When a C atom (in C6H19AlN3; bonded to 3 H and N; one of 6 alike) of reacted Al(NMe2)3 (turned into C6H19AlN3 (with H from the slab, on Hf and O)) on amorphous HfO2 with a surface OH density of 6.7 nm⁻² (adsorbate coverage of 0.84 per nm²) is calculated with r2SCAN ΔSCF on r2SCAN+rVV10 geometries (remark: not checked against measurements; one small patch, and a learned potential made the glass; other products may be lower), the C 1s binding energy shift relative to C bonded to 3 H and N in gas-phase Al(NMe2)3 is -0.13 eV, the initial-state part of the C 1s shift (relative to C bonded to 3 H and N in gaseous Al(NMe2)3) is 0.89 eV and the final-state (screening) part of the C 1s shift (relative to C bonded to 3 H and N in gaseous Al(NMe2)3) is -1.02 eV. We ran r2SCAN ΔSCF on r2SCAN+rVV10 geometries on a C atom (in C6H18BiClSbSi2; bonded to 3 H and Si; one of 6 alike) of the adsorbed product of the step O-BiCl2* + Sb(SiMe3)3 → O-BiCl(Sb(SiMe3)2)* + SiMe3Cl (earlier: BiCl3 binds at O-H and loses Cl as HCl) on OH-terminated α-cristobalite SiO2(101) bearing 4.9 single Si–OH groups per square nanometer (adsorbate coverage of 0.61 per nm²) (remark: not checked against measurements; the product may have lower forms; less sure, as electrons probably drifted into a level that the hole pulls down) and found that its core-level C 1s binding-energy shift (relative to C bonded to 3 H and Si in gaseous Sb(SiMe3)3) is -0.10 eV and its final-state (screening) part of the C 1s shift (relative to C bonded to 3 H and Si in gaseous Sb(SiMe3)3) is -0.52 eV.